{"compound": "Y7ZrW4N16", "space_group": "R-3m", "method": "r²SCAN", "mass density [g/cm³]": 7.07, "decomposition energy (negative if stable) [meV atom⁻¹]": 217, "crystal binding energy relative to isolated atoms [eV atom⁻¹]": 6.38, "density of states at the Fermi energy [per eV per atom]": 0.05}
{"compound": "Lu2O2(SO4)", "space_group": "C2/c", "method": "r²SCAN", "mass density [g/cm³]": 7.87, "decomposition energy (negative if stable) [meV atom⁻¹]": -12, "crystal binding energy relative to isolated atoms [eV atom⁻¹]": 6.07}
{"compound": "InB3O6", "space_group": "R-3", "method": "r²SCAN", "mass density [g/cm³]": 3.55, "decomposition energy (negative if stable) [meV atom⁻¹]": 75, "crystal binding energy relative to isolated atoms [eV atom⁻¹]": 6.14}
{"compound": "PbHfN2", "space_group": "R-3m", "method": "r2SCAN+rVV10", "mass density [g/cm³]": 11.89, "crystal binding energy relative to isolated atoms [eV atom⁻¹]": 5.70}
{"compound": "ordered Ta0.5Nb0.5Ni3", "space_group": "P4/mmm", "method": "r²SCAN", "mass density [g/cm³]": 10.80, "decomposition energy (negative if stable) [meV atom⁻¹]": 4, "crystal binding energy relative to isolated atoms [eV atom⁻¹]": 5.60, "density of states at the Fermi energy [per eV per atom]": 0.37}
{"compound": "Na4ZnO3", "space_group": "Cc", "method": "r²SCAN", "mass density [g/cm³]": 2.91, "decomposition energy (negative if stable) [meV atom⁻¹]": 28, "crystal binding energy relative to isolated atoms [eV atom⁻¹]": 3.25}
{"compound": "WOF2", "space_group": "I4/m", "method": "r2SCAN+U", "mass density [g/cm³]": 6.50, "decomposition energy (negative if stable) [meV atom⁻¹]": 34}
{"compound": "Hf4GeSe9", "space_group": "R-3m", "method": "r2SCAN+rVV10", "mass density [g/cm³]": 6.90, "decomposition energy (negative if stable) [meV atom⁻¹]": 59, "crystal binding energy relative to isolated atoms [eV atom⁻¹]": 5.24}
{"compound": "Bi4CuGeIr7Te3Se8", "space_group": "R3", "method": "r²SCAN", "mass density [g/cm³]": 11.03, "decomposition energy (negative if stable) [meV atom⁻¹]": 37, "crystal binding energy relative to isolated atoms [eV atom⁻¹]": 4.23}
{"compound": "ordered Mg0.8Cd0.2S", "space_group": "I4/m", "method": "r²SCAN", "mass density [g/cm³]": 3.37, "decomposition energy (negative if stable) [meV atom⁻¹]": 30, "crystal binding energy relative to isolated atoms [eV atom⁻¹]": 3.74}
{"compound": "ordered Sn1.75Si0.25O", "space_group": "P-4", "method": "r²SCAN", "mass density [g/cm³]": 4.79, "decomposition energy (negative if stable) [meV atom⁻¹]": 186, "crystal binding energy relative to isolated atoms [eV atom⁻¹]": 4.27, "density of states at the Fermi energy [per eV per atom]": 0.01}
{"compound": "Li5Mg2Cu4Ge4", "space_group": "F-43m", "method": "r2SCAN+rVV10", "mass density [g/cm³]": 4.97, "decomposition energy (negative if stable) [meV atom⁻¹]": 26, "crystal binding energy relative to isolated atoms [eV atom⁻¹]": 3.24, "density of states at the Fermi energy [per eV per atom]": 0.22}